First-principles data

- hexagonal Bi2Si3O9 in P63/m: SevenNet-0+D3(BJ) (machine-learned potential) formation energy -2.4 eV atom⁻¹
- IrPtNi3Al5 in P4mm, (110) surface, 8.2 Å film: r2SCAN surface energy γ 1.7 J m⁻²
- orthorhombic Pd2Ni3PtSi4 in Amm2: PBEsol bulk modulus K 206 GPa
- monoclinic Hf2PtSe4Te2 in Cm: HSE06+D3 computed min. direct gap 0.896 eV
- trigonal ZrPtSe2Te2 in P-3m1, neutral interstitial H, vs. pure elements, 24 atoms/cell: rVV10 energy of formation 0.7 eV
- rhombohedral ordered KO3I0.5Br0.5 in R3m: SCAN (remark: doubtful: the cell and its end members may not have kept one structure) enthalpy of mixing ΔH_mix from the R3m end members KO3Br and KO3I 12.55 meV atom⁻¹
- rhombohedral ordered Mg0.25Cd0.5Hg0.25Te (11-20) in R3m, 4.6 Å thick layer: WC VBM depth below vacuum 5.5 eV
- tetragonal RuNi4Ga5 (110) in P4/mmm, 8.3 Å thick layer: HSE06 near-Fermi-level density of states (DOS, window half-width ≈ 0.2 eV) 0.365 states/eV per atom
- tetragonal LaGaAl3 in I4mm: PBEsol near-Fermi-level density of states (DOS, window half-width ≈ 0.4 eV) 0.462 states/eV per atom
- CuInSn in F-43m: PBEsol formation energy 0.0 eV atom⁻¹
- trigonal ordered Hf0.25Zr0.75S0.25Te1.75 in P3m1, Lu on the Hf site, site fraction 1/4: rVV10 near-Fermi-level density of states (DOS, window half-width ≈ 0.4 eV) 0.288 states/eV per atom
- monoclinic Ga2TeS4 in C2/m: rev-vdW-DF2 formation energy -0.5 eV atom⁻¹
- Mo2S3Se in R3m, neutral Mo vacancy (site 4 of 4), 36-atom cell: r2SCAN+D3(BJ) average outward displacement of the defect's nearest neighbors -0.008 angstrom, largest host-atom relaxation distance 0.220 angstrom
- Ti2IrGe2 in P4/mnc: PET-OMat-S (machine-learned potential) C44 84.49 GPa, Poisson's ratio (Hill) 0.287, longitudinal sound velocity vl (polycrystalline) 5.149 km/s, transverse acoustic velocity vT in polycrystalline form 2.814 km/s, θD from elastic constants 373.7 K
- trigonal Ta3WCo8 in P3m1, neutral missing Ta atom (next to 12 Co, 3 Ta and 1 W), 36-atom supercell: PBEsol near-Fermi-level density of states (DOS, window half-width ≈ 0.4 eV) 1.385 states/eV per atom, degree of spin polarisation around EF -7.48 %, net μ_spin per cell 9.33 μB, maximum local spin moment 0.598 μB
- Mg2CdZnSe4 in Cm, (010) surface, 10.4 Å film: LDA (remark: doubtful: it includes the strain energy of another functional's geometry) surface energy γ 0.5 J m⁻²
- rhombohedral CsRbO (11-20) in R3m, 10.3 Å thick layer: r2SCAN VBM depth below vacuum 2.1 eV
- orthorhombic ordered Hf0.5Ti0.5SiO4 in Immm, neutral missing O atom (next to 1 Hf, 1 Si and 1 Ti), 48-atom supercell: PBEsol computed largest spacing between adjacent energy levels near the Fermi level 1.254 eV, computed energy separation between the highest filled and lowest empty states 0.000 eV
- rhombohedral Sr3LaNi8 in R3m: PBEsol cell volume per atom 16 Å^3/atom
- tetragonal Nb4CoAs (101) in P4/mcc, 3.9 Å thick layer: vdW-DF-C09 near-Fermi-level density of states (DOS, window half-width ≈ 0.2 eV) 0.991 states/eV per atom
- orthorhombic Pt5Cu6Zn (001) in Immm, 11.4 Å thick layer: vdW-DF3-opt2 computed band gap Eg 0.0 eV
- cubic perovskite SrFeO3, neutral O self-interstitial, 35-atom supercell: HSE06 near-Fermi-level density of states (DOS, window half-width ≈ 0.4 eV) 0.073 states/eV per atom, degree of spin polarisation around EF 99.87 %, net μ_spin per cell 28 μB, maximum local spin moment 3.678 μB
- monoclinic MgBe2S3 (010) in Cc, 10.9 Å thick layer: HLE17 computed min. direct gap 4.626 eV
- tetragonal RhCo2Ni2Al5 (110) in P4/mmm, 8.1 Å thick layer: HSE06 (remark: doubtful: it includes the strain energy of another functional's geometry) surface energy γ 1.9 J m⁻²
- rhombohedral ordered Zn0.75Cd0.25S0.25Te0.75 in R3m: Stillinger-Weber (force field) Hill shear modulus 25.68 GPa, Hill Young's modulus EH 67.77 GPa, highest zone-center phonon frequency of the computed cell 401.3 cm⁻¹, enthalpy of mixing ΔH_mix from the P-43m end members Cd4STe3 and Zn4STe3 9.026 meV atom⁻¹, Poisson's ratio (Hill) 0.319, longitudinal sound velocity vl (polycrystalline) 4.203 km/s
- hexagonal Y3IrNi2Al3 in P-62m: r2SCAN+rVV10 cell volume per atom 18 Å^3/atom
- MnNbO4 in I-4m2, (100) surface, 7.8 Å film: PBEsol near-Fermi-level density of states (DOS, window half-width ≈ 0.2 eV) 0.195 states/eV per atom, degree of spin polarisation around EF 99.97 %, maximum local spin moment 3.645 μB
- trigonal ordered Ba0.5Ca0.5AgZn (11-20) in P-3m1, 4.7 Å thick layer: HSEsol+SOC (remark: doubtful: it includes the strain energy of another functional's geometry) surface energy γ 0.8 J m⁻²
- rhombohedral CaSnO3 (11-20) in R-3, 11.0 Å thick layer: SCAN+rVV10 computed min. direct gap 2.852 eV
- tetragonal Ca8PdAu5 in I-4, neutral interstitial N, vs. pure elements, 28 atoms/cell: PET-OMAD-S (machine-learned potential) energy of formation -0.7 eV
- tetragonal SrHF (100) in P4/nmm, 14.3 Å thick layer: MS0 computed band gap Eg 3.7 eV
- WAlO4 in C2/m, Bi substituting for Al, 1 in 8: HSE06 computed largest spacing between adjacent energy levels near the Fermi level 1.643 eV, computed energy separation between the highest filled and lowest empty states 1.643 eV